Simulation summary

Q: What does DFT (r2SCAN) give for Sc segregant at the Ti-terminated Al(111)/TiN(111) coincidence interface (one solute atom per 0.90 nm², matched at 13:12 surface cells, rotated by 16.1°, TiN strained by -1.7% and -1.7%) (remark: not checked against measurements; an idealized interface, with no sites tried inside the TiN; the fracture surfaces are metastable; the conductor would break within itself first)?
A: The ΔE_seg (free surface) for a solute moving from a bulk Al substitutional site onto the TiN fracture surface, negative if bound is 0.97 eV.

Q: What does DFT (r2SCAN) give for Hg impurity at the Σ9 (221)[1-10] symmetric tilt grain boundary in face-centered cubic Al (one solute atom per 0.96 nm²) (remark: not checked against measurements)?
A: The segregation energy to the free surface, referenced to a substitutional solute in bulk Al, most favourable site on either fracture surface (negative favours segregation) is -1.08 eV.